{"compound": "clean iridium (111) surface", "system": "ordered monolayer of the phosphonic acid C18H39O3P (R-PO(OH)2 → RPO3* + H2, R = octadecyl)", "method": "rev-vdW-DF2", "remark": "not checked against measurements; a thicker slab probably binds a little more strongly; a small difference, which magnifies errors", "incremental reaction energy per added molecule (3.93 → 4.49 nm⁻², negative if exothermic) [eV]": -2.7, "incremental reaction energy per added molecule (4.49 → 5.24 nm⁻², negative if exothermic) [eV]": -1.6}
{"compound": "bare anatase TiO2(101) slab", "system": "ordered monolayer of the phosphonic acid C12H24F3O3P (R-PO(OH)2 → RPO3H* + H*, R = 12,12,12-trifluorododecyl, H* on a surface anion)", "method": "BEEF-vdW on rev-vdW-DF2 geometries", "remark": "not checked against measurements; a small difference, which magnifies errors", "incremental reaction energy per added molecule (2.58 → 3.45 nm⁻², negative if exothermic) [eV]": -2.0}
{"compound": "clean rhenium (0001) surface", "system": "ordered monolayer of the thiol C18H38S (R-SH → RS* + ½ H2, R = octadecyl)", "method": "optB88-vdW on rev-vdW-DF2 geometries", "remark": "not checked against measurements; a small difference, which magnifies errors", "incremental reaction energy per added molecule (3.81 → 4.36 nm⁻², negative if exothermic) [eV]": -4.1, "incremental reaction energy per added molecule (4.36 → 5.08 nm⁻², negative if exothermic) [eV]": -2.3}
{"compound": "clean aluminum (111) surface", "system": "ordered monolayer of the phosphonic acid C10H6F17O3P (R-PO(OH)2 → RPO3* + H2, R = 1H,1H,2H,2H-perfluorodecyl)", "method": "optB88-vdW on rev-vdW-DF2 geometries", "remark": "not checked against measurements; a thicker slab binds a little more weakly; a small difference, which magnifies errors", "incremental reaction energy per added molecule (2.42 → 2.90 nm⁻², negative if exothermic) [eV]": -5.5, "incremental reaction energy per added molecule (2.90 → 3.63 nm⁻², negative if exothermic) [eV]": -4.5}